Relaxed structures from a DFT study of W on Si's site at the Si core of the basal 90° Shockley partial in SiC (P63mc)

They can include metastable forms and reference structures, such as a clean host or a free molecule. Learned potentials proposed many of the starting structures, and made any amorphous part.

The defect in the dipole's cell (C448Si447W, charge +1, net moment 1 μB), relaxed in r2SCAN:
896
Lattice="19.5304 -20.1947 -1.4829 17.7455 20.1947 1.5496 0 0 12.3107" pbc="T T T"
C 7.01 -2.978 -0.084
Si 5.332 -2.253 -0.103
C 19.101 -17.97 -0.029
Si 20.901 -17.346 -0.032
C 20.983 -15.452 -0.009
C 15.69 -15.421 -0.007
Si 17.466 -14.799 -0.004
Si 22.777 -14.829 -0.003
C 17.5 -12.906 0.015
C 22.814 -12.923 0.022
Si 15.739 -12.271 0.017
Si 21.042 -12.288 0.021
Si 26.389 -12.319 0.045
C 10.43 -10.411 0.025
C 15.737 -10.393 0.034
C 21.052 -10.393 0.039
C 26.399 -10.401 0.05
Si 13.964 -9.774 0.035
Si 19.273 -9.76 0.04
Si 24.619 -9.755 0.047
C 8.648 -7.949 0.005
Si 10.42 -7.353 0.038
C 31.81 -5.316 0.029
Si 6.934 -4.85 -0.033
Si 28.179 -4.595 0.038
C 33.725 -2.808 0
C 28.164 -2.615 0.009
Si 31.956 -2.149 -0.011
C 13.942 -7.897 0.052
C 19.25 -7.863 0.058
C 24.615 -7.836 0.06
C 29.973 -7.83 0.05
Si 15.697 -7.256 0.06
Si 21.022 -7.234 0.062
Si 26.399 -7.19 0.062
C 10.412 -5.505 0.061
C 15.645 -5.373 0.083
C 20.969 -5.34 0.081
C 26.382 -5.266 0.072
Si 12.139 -4.816 0.083
Si 17.392 -4.727 0.086
Si 22.738 -4.7 0.086
C 12.084 -2.932 0.13
C 17.279 -2.834 0.108
C 22.625 -2.801 0.111
Si 15.481 -2.218 0.12
Si 20.791 -2.188 0.108
Si 26.226 -2.138 0.085
C 15.256 -0.333 0.147
C 20.573 -0.303 0.124
C 25.746 -0.308 0.131
Si 18.764 0.324 0.12
Si 23.984 0.37 0.145
Si 10.32 -2.406 0.156
Si 13.427 0.279 0.195
C 9.897 -0.573 0.451
C 8.309 -0.558 1.1
C 4.435 -2.875 1.448
Si 7.889 -2.39 1.441
C 2.929 -0.318 1.415
C 29.596 -0.194 1.387
Si 4.758 0.292 1.366
C 4.937 2.183 1.431
Si 6.778 2.766 1.438
Si 18.248 -17.331 1.513
C 23.657 -15.473 1.532
C 18.329 -15.44 1.532
Si 14.841 -14.769 1.536
Si 20.112 -14.812 1.534
Si 7.767 -7.347 1.538
C 7.779 -5.492 1.521
C 30.991 -2.759 1.54
Si 2.712 -2.213 1.452
Si 34.666 -2.185 1.532
Si 29.2 -2.066 1.522
C 34.871 -0.29 1.499
Si 36.68 0.334 1.506
Si 31.408 0.399 1.465
C 31.584 2.283 1.517
Si 33.364 2.887 1.524
Si 28.206 3.043 1.536
C 6.82 4.675 1.494
Si 29.96 5.465 1.548
C 12.207 9.776 1.55
Si 10.431 10.432 1.542
C 15.799 12.31 1.531
C 21.1 12.285 1.534
Si 17.584 12.932 1.528
Si 22.871 12.89 1.535
Si 12.242 12.972 1.529
C 17.643 14.825 1.508
C 22.908 14.765 1.511
Si 14.097 15.486 1.506
Si 19.434 15.453 1.502
C 19.551 17.35 1.471
Si 17.808 17.996 1.474
C 14.86 -12.889 1.554
C 20.152 -12.914 1.556
C 25.488 -12.948 1.576
Si 13.096 -12.264 1.556
Si 18.385 -12.282 1.558
Si 23.713 -12.299 1.567
C 13.089 -10.4 1.57
C 18.389 -10.393 1.575
C 23.725 -10.393 1.582
Si 11.314 -9.801 1.567
Si 16.615 -9.762 1.577
Si 21.942 -9.758 1.582
Si 27.292 -9.755 1.592
C 11.302 -7.941 1.577
C 16.589 -7.873 1.596
C 21.928 -7.853 1.598
C 27.296 -7.826 1.598
Si 13.054 -7.294 1.592
Si 18.352 -7.243 1.6
Si 23.707 -7.218 1.602
Si 29.081 -7.183 1.588
C 13.019 -5.422 1.618
C 18.296 -5.354 1.621
C 23.667 -5.315 1.62
C 29.094 -5.248 1.576
Si 9.542 -4.915 1.602
Si 14.752 -4.75 1.626
Si 20.054 -4.716 1.624
Si 25.447 -4.664 1.623
Si 30.924 -4.665 1.567
C 19.937 -2.821 1.645
Si 18.125 -2.201 1.648
C 10.51 2.085 1.647
C 15.939 2.202 1.645
C 21.251 2.23 1.635
C 26.45 2.455 1.613
Si 12.304 2.769 1.645
Si 17.7 2.839 1.634
Si 22.982 2.888 1.629
C 12.238 4.672 1.602
C 17.616 4.727 1.606
C 22.924 4.765 1.603
C 28.189 4.884 1.551
Si 8.627 5.284 1.56
Si 14.021 5.331 1.6
Si 19.378 5.368 1.602
Si 24.665 5.437 1.593
C 8.636 7.217 1.554
C 13.993 7.239 1.577
C 19.34 7.259 1.58
C 24.646 7.303 1.577
C 29.958 7.329 1.564
Si 12.205 7.862 1.568
Si 17.558 7.881 1.576
Si 22.869 7.898 1.577
Si 28.183 7.929 1.566
C 17.551 9.772 1.556
C 22.857 9.768 1.561
Si 15.776 10.407 1.55
Si 21.088 10.399 1.555
Si 26.398 10.385 1.566
C 9.557 -3.086 1.666
C 14.652 -2.858 1.657
C 25.367 -2.752 1.656
Si 12.867 -2.259 1.679
Si 23.49 -2.165 1.654
C 17.921 -0.316 1.662
C 23.215 -0.281 1.697
Si 16.105 0.31 1.677
Si 21.407 0.34 1.667
C 12.578 -0.377 1.761
W 26.568 0.481 1.781
Si 10.704 0.186 1.891
Si 7.491 0.207 2.748
C 5.618 -0.36 2.877
Si 28.862 0.552 2.919
C 19.103 -17.97 3.049
Si 20.902 -17.346 3.046
Si 6.934 -4.85 3.045
C 7.01 -2.978 2.993
Si 5.332 -2.253 2.975
C 32.236 -0.262 3.004
Si 2.071 0.321 2.962
Si 34.038 0.351 3.037
C 7.685 2.104 2.967
C 2.24 2.212 2.985
Si 4.056 2.825 2.978
Si 5.93 5.33 3.034
C 14.974 14.842 3.047
C 20.288 14.808 3.046
Si 22.069 15.424 3.041
Si 16.777 15.466 3.043
C 16.891 17.364 3.018
C 20.984 -15.452 3.069
C 15.693 -15.422 3.071
Si 17.467 -14.799 3.074
Si 22.777 -14.829 3.075
C 17.501 -12.906 3.093
C 22.815 -12.923 3.1
Si 15.74 -12.271 3.096
Si 21.042 -12.288 3.099
Si 26.389 -12.319 3.122
C 10.43 -10.41 3.103
C 15.737 -10.393 3.112
C 21.052 -10.392 3.117
C 26.399 -10.401 3.128
Si 13.965 -9.774 3.113
Si 19.273 -9.76 3.118
Si 24.619 -9.754 3.125
C 8.648 -7.948 3.083
C 13.942 -7.897 3.129
C 19.251 -7.863 3.136
C 24.616 -7.836 3.138
C 29.974 -7.83 3.129
Si 10.42 -7.353 3.116
Si 15.697 -7.256 3.137
Si 21.022 -7.234 3.14
Si 26.4 -7.191 3.14
C 10.412 -5.505 3.139
C 31.812 -5.319 3.108
Si 28.192 -4.605 3.12
C 33.733 -2.812 3.077
C 28.191 -2.638 3.097
Si 31.968 -2.152 3.067
C 34.206 2.241 3.059
C 29.022 2.411 3.072
Si 9.544 2.691 3.138
Si 30.783 2.958 3.069
C 9.528 4.625 3.117
C 14.936 4.71 3.145
C 20.278 4.739 3.145
C 25.553 4.84 3.136
C 30.818 4.827 3.084
Si 11.321 5.295 3.131
Si 16.709 5.354 3.14
Si 22.03 5.387 3.14
Si 27.308 5.479 3.1
C 11.311 7.218 3.109
C 16.672 7.252 3.118
C 21.997 7.27 3.119
C 27.297 7.334 3.104
Si 9.531 7.861 3.094
Si 14.885 7.872 3.113
Si 20.219 7.886 3.116
Si 25.521 7.92 3.113
C 9.538 9.785 3.082
C 14.883 9.772 3.092
C 20.208 9.769 3.097
C 25.512 9.777 3.105
Si 13.105 10.414 3.086
Si 18.438 10.405 3.091
Si 23.738 10.39 3.098
C 13.126 12.328 3.07
C 18.457 12.3 3.07
C 23.739 12.261 3.079
Si 14.92 12.944 3.066
Si 20.234 12.92 3.068
C 15.645 -5.373 3.16
C 20.97 -5.34 3.159
C 26.388 -5.266 3.153
Si 12.139 -4.816 3.161
Si 17.392 -4.727 3.164
Si 22.738 -4.699 3.164
C 12.083 -2.932 3.208
C 17.278 -2.835 3.185
C 22.627 -2.802 3.188
Si 10.319 -2.406 3.233
Si 15.481 -2.218 3.198
Si 20.794 -2.19 3.185
Si 26.282 -2.152 3.208
C 15.256 -0.333 3.225
C 20.58 -0.304 3.203
Si 18.768 0.324 3.198
Si 24.054 0.405 3.218
C 13.246 2.171 3.196
C 18.608 2.216 3.176
C 23.87 2.278 3.176
Si 15.019 2.818 3.179
Si 20.356 2.855 3.17
Si 25.567 2.986 3.186
Si 13.427 0.279 3.273
C 9.896 -0.573 3.529
C 25.951 -0.268 3.455
C 8.308 -0.558 4.178
C 29.643 -0.2 4.447
Si 4.757 0.292 4.444
C 4.435 -2.875 4.526
Si 7.889 -2.39 4.519
Si 2.711 -2.213 4.53
C 2.927 -0.318 4.493
Si 31.43 0.388 4.537
C 4.937 2.183 4.508
Si 6.778 2.766 4.516
C 19.552 17.35 4.549
C 18.002 19.892 4.527
Si 18.249 -17.331 4.592
C 23.657 -15.473 4.61
C 18.33 -15.44 4.61
Si 14.838 -14.771 4.613
Si 20.112 -14.812 4.612
C 14.859 -12.89 4.631
C 20.152 -12.913 4.634
Si 13.095 -12.265 4.633
Si 18.385 -12.282 4.636
Si 23.713 -12.299 4.644
C 13.089 -10.401 4.648
Si 11.314 -9.801 4.645
Si 7.766 -7.347 4.616
C 7.779 -5.492 4.599
Si 30.929 -4.668 4.647
C 31.004 -2.764 4.62
Si 34.669 -2.186 4.61
Si 29.222 -2.064 4.602
C 34.878 -0.291 4.58
Si 36.683 0.334 4.586
C 31.595 2.278 4.596
Si 33.369 2.886 4.602
Si 28.176 3.035 4.624
C 6.82 4.675 4.571
C 28.182 4.878 4.63
Si 8.627 5.284 4.638
Si 29.954 5.461 4.627
C 8.637 7.217 4.632
C 29.956 7.326 4.642
Si 12.205 7.862 4.646
Si 28.182 7.93 4.645
C 12.207 9.776 4.628
C 17.551 9.772 4.634
C 22.857 9.769 4.639
Si 10.431 10.432 4.621
Si 15.776 10.407 4.628
Si 21.088 10.4 4.633
Si 26.398 10.385 4.644
C 15.799 12.31 4.608
C 21.099 12.285 4.612
Si 17.584 12.932 4.606
Si 22.871 12.89 4.613
Si 12.243 12.97 4.607
C 17.643 14.825 4.585
C 22.907 14.765 4.589
Si 14.1 15.483 4.584
Si 19.434 15.453 4.579
Si 17.809 17.996 4.551
C 25.488 -12.948 4.654
C 18.389 -10.393 4.653
C 23.725 -10.392 4.659
Si 16.615 -9.762 4.655
Si 21.942 -9.758 4.659
Si 27.292 -9.755 4.67
C 11.302 -7.942 4.655
C 16.589 -7.873 4.673
C 21.928 -7.853 4.676
C 27.297 -7.826 4.676
Si 13.054 -7.294 4.67
Si 18.352 -7.243 4.678
Si 23.706 -7.218 4.68
Si 29.082 -7.183 4.669
C 13.019 -5.422 4.696
C 18.296 -5.355 4.698
C 23.666 -5.316 4.697
C 29.098 -5.248 4.66
Si 9.542 -4.915 4.679
Si 14.752 -4.751 4.704
Si 20.054 -4.716 4.701
Si 25.447 -4.666 4.704
C 9.557 -3.085 4.744
C 14.652 -2.858 4.734
C 19.936 -2.822 4.721
C 25.362 -2.762 4.736
Si 18.125 -2.202 4.725
Si 23.499 -2.165 4.725
C 17.922 -0.316 4.738
Si 21.431 0.341 4.735
C 10.51 2.085 4.725
C 15.94 2.202 4.723
C 21.255 2.23 4.711
C 26.438 2.39 4.717
Si 12.304 2.769 4.723
Si 17.701 2.839 4.711
Si 22.985 2.886 4.718
C 12.238 4.672 4.68
C 17.616 4.727 4.684
C 22.924 4.766 4.683
Si 14.021 5.331 4.678
Si 19.379 5.367 4.679
Si 24.664 5.441 4.675
C 13.993 7.239 4.654
C 19.34 7.259 4.657
C 24.644 7.306 4.655
Si 17.558 7.881 4.654
Si 22.869 7.9 4.655
Si 12.867 -2.259 4.756
C 12.577 -0.377 4.838
C 23.263 -0.278 4.757
Si 16.105 0.31 4.754
Si 10.704 0.186 4.968
Si 26.665 0.555 5.01
Si 7.491 0.207 5.825
Si 28.858 0.554 5.939
C 5.618 -0.36 5.955
Si 2.071 0.321 6.042
C 7.685 2.104 6.045
C 19.102 -17.97 6.128
Si 20.902 -17.346 6.125
C 20.984 -15.452 6.147
C 15.691 -15.423 6.148
Si 6.934 -4.85 6.123
C 7.01 -2.978 6.071
Si 5.332 -2.253 6.053
Si 31.972 -2.153 6.146
C 32.244 -0.264 6.085
Si 34.041 0.35 6.117
C 2.239 2.212 6.063
C 34.209 2.24 6.138
C 29.018 2.403 6.14
Si 4.055 2.825 6.056
Si 30.778 2.952 6.139
Si 5.93 5.33 6.112
C 13.127 12.327 6.148
C 18.457 12.3 6.148
Si 14.92 12.943 6.145
Si 20.233 12.92 6.146
C 14.975 14.84 6.126
C 20.288 14.809 6.123
Si 22.069 15.424 6.119
Si 16.778 15.465 6.121
C 16.893 17.363 6.096
Si 17.466 -14.8 6.151
Si 22.777 -14.829 6.153
C 17.5 -12.907 6.171
C 22.815 -12.923 6.178
Si 15.739 -12.272 6.173
Si 21.042 -12.288 6.177
Si 26.389 -12.32 6.2
C 10.429 -10.412 6.181
C 15.737 -10.394 6.19
C 21.052 -10.392 6.194
C 26.399 -10.401 6.205
Si 13.964 -9.775 6.19
Si 19.273 -9.76 6.196
Si 24.619 -9.754 6.203
C 8.648 -7.948 6.161
C 13.942 -7.898 6.207
C 19.251 -7.863 6.214
C 24.616 -7.836 6.216
C 29.975 -7.831 6.208
Si 10.42 -7.353 6.193
Si 15.696 -7.257 6.215
Si 21.022 -7.233 6.218
Si 26.4 -7.189 6.218
C 10.412 -5.505 6.217
C 15.645 -5.374 6.238
C 20.97 -5.34 6.236
C 26.386 -5.266 6.231
C 31.814 -5.32 6.187
Si 12.139 -4.816 6.239
Si 17.392 -4.727 6.241
Si 22.738 -4.698 6.24
Si 28.182 -4.587 6.194
C 33.736 -2.813 6.156
C 28.173 -2.606 6.166
Si 9.544 2.691 6.216
Si 20.356 2.853 6.248
C 9.528 4.625 6.195
C 14.936 4.71 6.223
C 20.277 4.738 6.222
C 25.547 4.838 6.212
C 30.816 4.822 6.159
Si 11.321 5.295 6.209
Si 16.709 5.354 6.218
Si 22.029 5.387 6.218
Si 27.302 5.477 6.176
C 11.311 7.218 6.187
C 16.672 7.252 6.195
C 21.997 7.27 6.197
C 27.296 7.333 6.182
Si 9.531 7.861 6.171
Si 14.885 7.872 6.19
Si 20.219 7.887 6.193
Si 25.521 7.92 6.191
C 9.538 9.784 6.16
C 14.883 9.772 6.17
C 20.207 9.769 6.175
C 25.511 9.777 6.184
Si 13.105 10.414 6.164
Si 18.438 10.405 6.169
Si 23.737 10.39 6.176
C 23.739 12.262 6.157
C 12.084 -2.932 6.286
C 17.278 -2.835 6.262
C 22.627 -2.799 6.259
Si 10.319 -2.406 6.311
Si 15.48 -2.218 6.275
Si 20.795 -2.19 6.259
Si 26.232 -2.085 6.281
C 15.255 -0.333 6.301
C 20.59 -0.304 6.271
Si 13.426 0.279 6.35
Si 18.772 0.324 6.27
Si 24.055 0.372 6.332
C 13.246 2.171 6.274
C 18.608 2.215 6.252
C 23.87 2.262 6.257
Si 15.019 2.818 6.257
Si 25.569 2.981 6.25
C 25.843 -0.225 6.456
C 9.896 -0.573 6.607
C 8.309 -0.558 7.256
C 29.629 -0.199 7.501
Si 4.758 0.292 7.522
C 4.435 -2.875 7.604
Si 7.889 -2.39 7.597
Si 2.711 -2.213 7.608
C 2.928 -0.318 7.571
Si 31.416 0.388 7.607
C 4.937 2.183 7.586
Si 6.778 2.766 7.593
C 6.82 4.675 7.649
C 19.552 17.35 7.627
Si 17.808 17.996 7.63
C 18.001 19.892 7.608
Si 18.245 -17.332 7.669
C 23.657 -15.473 7.687
C 18.328 -15.441 7.687
Si 14.836 -14.773 7.689
Si 20.111 -14.813 7.69
C 14.858 -12.891 7.709
C 20.151 -12.914 7.711
C 25.488 -12.948 7.732
Si 13.094 -12.267 7.71
Si 18.384 -12.282 7.713
Si 23.712 -12.299 7.722
C 13.089 -10.402 7.725
C 18.389 -10.394 7.731
C 23.725 -10.393 7.737
Si 11.314 -9.802 7.723
Si 16.614 -9.763 7.732
Si 21.942 -9.758 7.737
Si 27.292 -9.755 7.747
C 11.302 -7.942 7.733
Si 7.767 -7.347 7.693
Si 13.054 -7.294 7.748
Si 29.081 -7.18 7.745
C 7.779 -5.492 7.676
C 29.093 -5.242 7.734
Si 30.925 -4.665 7.723
C 30.997 -2.762 7.694
Si 34.667 -2.186 7.69
Si 29.211 -2.059 7.67
C 34.87 -0.291 7.665
Si 36.68 0.334 7.667
C 31.59 2.276 7.669
Si 33.365 2.885 7.678
Si 28.17 3.031 7.69
C 28.18 4.875 7.703
Si 8.627 5.284 7.715
Si 24.662 5.438 7.748
Si 29.952 5.459 7.702
C 8.636 7.216 7.709
C 13.993 7.239 7.732
C 19.34 7.259 7.735
C 24.644 7.305 7.733
C 29.955 7.325 7.719
Si 12.205 7.862 7.724
Si 17.558 7.881 7.731
Si 22.868 7.899 7.732
Si 28.182 7.928 7.722
C 12.208 9.776 7.706
C 17.551 9.772 7.711
C 22.856 9.769 7.717
Si 10.431 10.432 7.699
Si 15.776 10.407 7.706
Si 21.088 10.4 7.71
Si 26.398 10.385 7.721
C 15.799 12.31 7.687
C 21.099 12.285 7.689
Si 17.584 12.932 7.684
Si 22.871 12.89 7.69
Si 12.243 12.97 7.686
C 17.643 14.825 7.663
C 22.907 14.765 7.667
Si 14.101 15.483 7.663
Si 19.434 15.453 7.657
C 16.588 -7.873 7.751
C 21.927 -7.853 7.754
C 27.297 -7.827 7.753
Si 18.352 -7.243 7.755
Si 23.706 -7.217 7.757
C 13.019 -5.422 7.774
C 18.295 -5.355 7.775
C 23.664 -5.315 7.773
Si 9.542 -4.915 7.757
Si 14.752 -4.75 7.782
Si 20.053 -4.716 7.778
Si 25.444 -4.658 7.776
C 9.557 -3.085 7.821
C 14.652 -2.858 7.812
C 19.936 -2.821 7.796
C 25.35 -2.756 7.806
Si 12.867 -2.259 7.834
Si 18.125 -2.201 7.8
Si 23.485 -2.163 7.806
C 17.922 -0.316 7.811
C 23.215 -0.282 7.847
Si 16.105 0.31 7.829
Si 21.413 0.339 7.819
C 10.51 2.085 7.802
C 15.939 2.202 7.799
C 21.249 2.23 7.791
C 26.433 2.395 7.785
Si 12.304 2.769 7.8
Si 17.7 2.838 7.787
Si 22.983 2.881 7.788
C 12.238 4.671 7.757
C 17.615 4.727 7.761
C 22.922 4.763 7.76
Si 14.021 5.331 7.756
Si 19.378 5.367 7.756
C 12.578 -0.377 7.916
Si 10.704 0.186 8.046
Si 26.624 0.55 8.015
Si 7.492 0.207 8.903
C 5.618 -0.36 9.032
Si 28.818 0.557 8.978
C 7.01 -2.978 9.149
Si 5.332 -2.253 9.13
Si 2.071 0.321 9.119
C 7.685 2.104 9.123
C 2.239 2.212 9.141
Si 4.055 2.825 9.134
C 19.1 -17.97 9.205
Si 20.901 -17.346 9.202
C 20.983 -15.452 9.225
C 15.688 -15.423 9.225
Si 17.464 -14.8 9.229
Si 22.776 -14.829 9.23
C 17.5 -12.907 9.248
Si 15.739 -12.272 9.25
C 8.648 -7.949 9.238
Si 6.934 -4.85 9.2
C 33.728 -2.809 9.234
C 28.163 -2.609 9.239
Si 31.959 -2.152 9.224
C 32.208 -0.261 9.172
Si 34.023 0.351 9.2
C 34.202 2.24 9.216
C 29.01 2.398 9.208
Si 30.771 2.95 9.21
C 30.813 4.82 9.235
Si 5.93 5.329 9.189
Si 9.531 7.861 9.249
C 9.538 9.784 9.238
C 14.883 9.772 9.248
Si 13.105 10.414 9.242
Si 18.438 10.405 9.247
C 13.127 12.328 9.227
C 18.457 12.3 9.226
C 23.739 12.261 9.234
Si 14.92 12.944 9.223
Si 20.233 12.92 9.224
C 14.974 14.841 9.205
C 20.288 14.809 9.201
Si 22.069 15.424 9.197
Si 16.778 15.465 9.199
C 16.891 17.364 9.176
C 22.814 -12.924 9.255
Si 21.042 -12.288 9.254
Si 26.389 -12.319 9.278
C 10.429 -10.412 9.258
C 15.737 -10.394 9.267
C 21.052 -10.393 9.272
C 26.399 -10.401 9.283
Si 13.964 -9.775 9.267
Si 19.272 -9.761 9.273
Si 24.619 -9.754 9.28
C 13.942 -7.897 9.284
C 19.25 -7.864 9.291
C 24.615 -7.836 9.293
C 29.973 -7.829 9.284
Si 10.42 -7.353 9.271
Si 15.697 -7.256 9.293
Si 21.021 -7.234 9.295
Si 26.399 -7.191 9.293
C 10.412 -5.505 9.294
C 15.645 -5.373 9.316
C 20.967 -5.341 9.313
C 26.384 -5.27 9.303
C 31.81 -5.317 9.265
Si 12.139 -4.816 9.316
Si 17.392 -4.727 9.319
Si 22.734 -4.701 9.317
Si 28.177 -4.588 9.269
C 17.279 -2.834 9.34
C 22.617 -2.804 9.339
Si 20.788 -2.189 9.338
Si 26.222 -2.094 9.343
C 20.566 -0.305 9.349
Si 18.762 0.323 9.349
C 18.604 2.216 9.33
C 23.867 2.261 9.333
Si 9.545 2.691 9.293
Si 15.019 2.818 9.334
Si 20.352 2.854 9.324
Si 25.567 2.977 9.312
C 9.528 4.625 9.273
C 14.936 4.71 9.3
C 20.276 4.739 9.299
C 25.547 4.834 9.288
Si 11.321 5.295 9.287
Si 16.709 5.354 9.295
Si 22.027 5.387 9.293
Si 27.302 5.473 9.251
C 11.311 7.218 9.264
C 16.672 7.252 9.273
C 21.996 7.27 9.274
C 27.296 7.33 9.259
Si 14.885 7.872 9.268
Si 20.219 7.886 9.271
Si 25.521 7.919 9.267
C 20.207 9.769 9.252
C 25.512 9.777 9.261
Si 23.737 10.39 9.253
C 12.084 -2.932 9.363
Si 10.32 -2.406 9.388
Si 15.481 -2.218 9.352
C 15.257 -0.333 9.379
Si 13.427 0.279 9.427
Si 24.029 0.371 9.398
C 13.246 2.171 9.351
C 25.83 -0.231 9.484
C 9.897 -0.573 9.684
C 8.309 -0.558 10.333
C 2.929 -0.318 10.648
C 29.529 -0.182 10.601
Si 4.758 0.292 10.6
Si 18.244 -17.332 10.746
C 4.435 -2.875 10.681
Si 7.889 -2.39 10.674
Si 2.712 -2.213 10.686
Si 29.187 -2.06 10.749
C 34.868 -0.29 10.738
Si 36.678 0.334 10.742
Si 31.373 0.399 10.693
C 4.937 2.183 10.664
C 31.58 2.28 10.746
Si 6.778 2.766 10.671
C 6.82 4.674 10.727
C 17.643 14.825 10.741
C 22.908 14.765 10.745
Si 14.097 15.485 10.74
Si 19.434 15.453 10.735
C 19.551 17.35 10.705
Si 17.808 17.996 10.708
C 18.002 19.892 10.686
C 23.657 -15.473 10.765
C 18.327 -15.441 10.764
Si 14.838 -14.77 10.768
Si 20.111 -14.813 10.767
C 14.859 -12.89 10.786
C 20.151 -12.914 10.789
C 25.488 -12.948 10.809
Si 13.095 -12.265 10.787
Si 18.384 -12.282 10.79
Si 23.712 -12.299 10.8
C 13.089 -10.401 10.802
C 18.389 -10.393 10.808
C 23.725 -10.393 10.815
Si 11.314 -9.801 10.8
Si 16.614 -9.762 10.81
Si 21.941 -9.759 10.815
Si 27.292 -9.755 10.825
C 11.302 -7.942 10.81
C 16.588 -7.873 10.828
C 21.926 -7.855 10.831
C 27.296 -7.825 10.831
Si 7.767 -7.347 10.771
Si 13.054 -7.294 10.825
Si 18.352 -7.243 10.833
Si 23.704 -7.22 10.835
Si 29.08 -7.18 10.821
C 7.779 -5.492 10.754
C 29.09 -5.242 10.81
Si 9.542 -4.915 10.835
Si 25.44 -4.672 10.846
Si 30.92 -4.661 10.8
C 30.983 -2.752 10.772
Si 34.664 -2.185 10.767
Si 33.361 2.884 10.755
Si 28.177 3.023 10.765
C 12.238 4.671 10.835
C 17.615 4.727 10.839
C 22.921 4.765 10.836
C 28.179 4.867 10.781
Si 8.627 5.284 10.793
Si 14.021 5.331 10.833
Si 19.378 5.368 10.834
Si 24.66 5.442 10.82
Si 29.952 5.456 10.779
C 8.636 7.216 10.787
C 13.993 7.239 10.81
C 19.34 7.259 10.813
C 24.643 7.306 10.809
C 29.955 7.323 10.796
Si 12.205 7.862 10.801
Si 17.558 7.881 10.809
Si 22.868 7.9 10.809
Si 28.182 7.928 10.799
C 12.207 9.776 10.783
C 17.551 9.772 10.789
C 22.856 9.769 10.794
Si 10.43 10.433 10.776
Si 15.776 10.407 10.784
Si 21.088 10.4 10.788
Si 26.398 10.385 10.799
C 15.8 12.31 10.765
C 21.099 12.285 10.767
Si 17.584 12.932 10.762
Si 22.871 12.89 10.768
Si 12.242 12.972 10.763
C 13.019 -5.422 10.851
C 18.296 -5.354 10.854
C 23.661 -5.32 10.851
Si 14.752 -4.75 10.859
Si 20.053 -4.716 10.857
C 9.557 -3.086 10.899
C 14.653 -2.858 10.89
C 19.936 -2.821 10.877
C 25.342 -2.778 10.867
Si 12.867 -2.259 10.912
Si 18.124 -2.201 10.88
Si 23.478 -2.167 10.879
C 17.92 -0.315 10.893
C 23.186 -0.285 10.911
Si 16.104 0.31 10.909
Si 21.395 0.338 10.889
C 10.511 2.085 10.88
C 15.938 2.202 10.878
C 21.246 2.23 10.867
C 26.434 2.376 10.854
Si 12.304 2.769 10.878
Si 17.699 2.839 10.866
Si 22.978 2.884 10.861
C 12.578 -0.376 10.994
Si 26.557 0.534 11.047
Si 10.705 0.186 11.124
Si 7.492 0.207 11.98
C 5.618 -0.36 12.11
C 32.206 -0.257 12.238
Si 2.071 0.321 12.196
Si 28.797 0.567 12.16
C 7.685 2.104 12.2
C 2.239 2.212 12.218
Si 4.055 2.825 12.211
Si 34.023 0.352 12.27
C 34.2 2.241 12.292
C 29.018 2.407 12.29
Si 30.777 2.956 12.291
C 30.815 4.824 12.315
Si 5.93 5.329 12.267
Si 27.307 5.475 12.328
C 11.311 7.218 12.342
C 27.297 7.331 12.337
Si 9.531 7.861 12.327
Si 14.885 7.872 12.346
Si 20.219 7.886 12.349
Si 25.521 7.918 12.345
C 9.537 9.785 12.315
C 14.883 9.772 12.326
C 20.208 9.769 12.33
C 25.512 9.776 12.339
Si 13.105 10.415 12.32
Si 18.438 10.405 12.324
Si 23.738 10.39 12.331
C 13.126 12.328 12.304
C 18.457 12.3 12.304
C 23.739 12.261 12.312
Si 14.92 12.944 12.3
Si 20.234 12.92 12.302
C 14.973 14.842 12.282
C 20.288 14.808 12.279
Si 22.069 15.424 12.275
Si 16.777 15.466 12.276
C 16.889 17.365 12.252
C 13.246 2.171 12.429
C 18.605 2.216 12.409
C 23.866 2.263 12.406
Si 9.545 2.691 12.371
Si 15.019 2.818 12.413
Si 20.353 2.854 12.402
Si 25.561 2.994 12.372
C 9.528 4.625 12.35
C 14.936 4.71 12.378
C 20.277 4.739 12.378
C 25.548 4.841 12.359
Si 11.321 5.295 12.364
Si 16.709 5.354 12.374
Si 22.028 5.388 12.371
C 16.672 7.252 12.351
C 21.997 7.27 12.352
C 18.002 19.892 13.761
